[r2SCAN meta-GGA] BiScS2 [R-3m]: occupation n_6s per Bi atom = 2.0, EF-referenced center of mass of the occupied Bi 6s partial DOS = -10.91 eV, occupation n_6p per Bi atom = 2.7, EF-referenced center of mass of the occupied Bi 6p partial DOS = -2.89 eV, occupation n_3d per Sc atom = 1.6, occupation n_3p per S atom = 4.8
[r2SCAN meta-GGA] EuAg2Al3 [P6/mmm]: occupation n_5d per Eu atom = 1.9, EF-referenced center of mass of the occupied Eu 5d partial DOS = -2.66 eV, occupation n_4f per Eu atom = 6.8, EF-referenced center of mass of the occupied Eu 4f partial DOS = -0.35 eV, occupation n_4d per Ag atom = 9.7, EF-referenced center of mass of the occupied Ag 4d partial DOS = -5.80 eV
[r2SCAN meta-GGA] Sc5CSe2 [Pbam]: occupation n_3d per Sc atom = 1.9, EF-referenced center of mass of the occupied Sc 3d partial DOS = -1.92 eV, occupation n_2p per C atom = 3.5, EF-referenced center of mass of the occupied C 2p partial DOS = -2.71 eV, occupation n_4p per Se atom = 4.7, EF-referenced center of mass of the occupied Se 4p partial DOS = -5.12 eV
[r²SCAN+rVV10] C14H18Cl2N2Pt [P2_1/c]: occupation n_2p per C atom = 2.9, DOS-weighted average of E − E_VBM over occupied C 2p states = -5.12 eV, occupation n_3p per Cl atom = 5.5, DOS-weighted average of E − E_VBM over occupied Cl 3p states = -2.28 eV
[r2SCAN meta-GGA] YbMgAu [Pnma]: occupation n_5d per Yb atom = 2.1, EF-referenced center of mass of the occupied Yb 5d partial DOS = -2.80 eV, occupation n_4f per Yb atom = 13.8, EF-referenced center of mass of the occupied Yb 4f partial DOS = -0.33 eV, occupation n_5d per Au atom = 9.7, EF-referenced center of mass of the occupied Au 5d partial DOS = -5.18 eV
[r2SCAN meta-GGA] La6RhPt5 [C2/m]: occupation n_5d per Pt atom = 9.0, EF-referenced center of mass of the occupied Pt 5d partial DOS = -3.35 eV
[r2SCAN meta-GGA] MgZr3Ru2 [P4/mmm]: occupation n_4d per Zr atom = 3.1, EF-referenced center of mass of the occupied Zr 4d partial DOS = -2.30 eV, occupation n_4d per Ru atom = 7.4, EF-referenced center of mass of the occupied Ru 4d partial DOS = -2.75 eV
[r2SCAN meta-GGA] LaAgO2 [R-3m]: occupation n_2p per O atom = 4.8, DOS-weighted average of E − E_VBM over occupied O 2p states = -1.81 eV